Within DFT (r2SCAN), NbAl12 in Im-3 is found to have a formation energy per atom of -0.1 eV atom⁻¹.

Within rev-vdW-DF2, S$_6$Ti$_2$Zr in P$\bar{3}$1m is found to have a formation energy per atom of -1.5 eV atom⁻¹.

Within r2SCAN+U, MoO$_4$V$_2$ in P4$_1$22 is found to have a formation energy per atom of -2.2 eV atom⁻¹.

Within r2SCAN+rVV10, ErYSeO6 in P212121 is found to have a formation energy per atom of -2.6 eV atom⁻¹.

Cu$_3$O$_{12}$Ru$_4$Y in Im$\bar{3}$ was studied in r2SCAN+U, where its formation energy per atom equals -1.4 eV atom⁻¹.

Within DFT (r2SCAN), AuIrO$_4$ in C2/c is found to have a formation energy per atom of -0.4 eV atom⁻¹.

Within DFT (PBEsol), Pt2CuBe in Fm-3m is found to have a formation energy per atom of -0.4 eV atom⁻¹.

NiO$_6$SbSc$_2$ in P$\bar{1}$ was studied in r2SCAN+U+rVV10, where its formation energy per atom equals -2.7 eV atom⁻¹.

Within DFT (r2SCAN), CrNb$_5$O$_6$ in I4/mmm is found to have a formation energy per atom of -2.1 eV atom⁻¹.

Within DFT (r2SCAN), AlBe$_3$N$_3$ in P6$_3$/mmc is found to have a formation energy per atom of -1.3 eV atom⁻¹.

LiZn3PN4 in P-43m was studied in DFT (r2SCAN), where its formation energy per atom equals -0.3 eV atom⁻¹.

Within r2SCAN+rVV10, Bi$_2$Ni$_2$S$_5$ in P4$_2$/m is found to have a formation energy per atom of -0.4 eV atom⁻¹.

corundum-type gallium sesquioxide was studied in r2SCANh, where its formation energy per atom equals -2.1 eV atom⁻¹. When Ga2O3 (C2/m) is measured, the formation enthalpy is -261 kcal/mol (298 K).

Within DFT (r2SCAN), GeRh$_3$Sc in Pnma is found to have a formation energy per atom of -0.7 eV atom⁻¹.

Within r2SCAN+rVV10, KNaPdTe2 in Cmc21 is found to have a formation energy per atom of -0.8 eV atom⁻¹.

Cu$_2$FeMg in P$\bar{1}$ was studied in DFT (r2SCAN), where its formation energy per atom equals 0.0 eV atom⁻¹.